formula; case; method; remark; result
α-cristobalite SiO2(101) with 4.9 single silanols per nm²; "band of the bend of OH bonded to Si (mixed with the Si-O stretch of OH bonded to Si; the lower in wavenumber of 2 such; 2 modes per cell) at the reacting site before the step O-H* + MoOCl4 → O-MoOCl3* + HCl, 1.6 nm² cell"; r²SCAN+rVV10; -; contribution of the assigned motion to the band 70 %
gas-phase reaction Ru(chd)(CO)2 + Si(OH)3(Si(OH)3) → Ru(Si(OH)3)2(chd)(CO)2; "second reactant: a molecular model of an oxygen vacancy, which is an Si-Si bond; surface modeled: silica; chd: 1,3-cyclohexadiene"; ωB97M-V//ωB97X-D3(BJ); not checked against measurements; "Δ_rH(298 K) -197.9 kJ mol⁻¹; Gibbs free energy change for the reaction at 100 °C and 1 bar -112.2 kJ mol⁻¹; Gibbs free energy change for the reaction at 200 °C and 1 bar -89.2 kJ mol⁻¹; Gibbs free energy change for the reaction at 300 °C and 1 bar -66.3 kJ mol⁻¹; Gibbs free energy change for the reaction at 400 °C and 1 bar -43.6 kJ mol⁻¹"
amorphous Ga-Zn-O with Ga:Zn = 1:1; "Ga atom (bonded to 4 O; 3.76 Å from the defect) at an O vacancy holding one H (charge +1; as H on metal; the missing O was bonded to 2 Ga and 1 Zn; nearest metals Zn at 1.9 Å, Ga at 2.1 Å, Ga at 2.2 Å, Ga at 3.2 Å and Zn at 3.2 Å)"; HSE06 on r²SCAN geometries; "such values missed their lab check; a learned potential made the glass"; C_Q(⁷¹Ga) -14.3 MHz
gas-phase ligand-exchange reaction SiH2I2 + Zn(C2H5)2 → SiHI2CH2CH3 + ZnH(C2H5); -; r²SCAN-D4//ωB97X-D3(BJ); not checked against measurements; 298 K activation enthalpy for the singlet channel measured from the separated-reactant asymptote 101.2 kJ mol⁻¹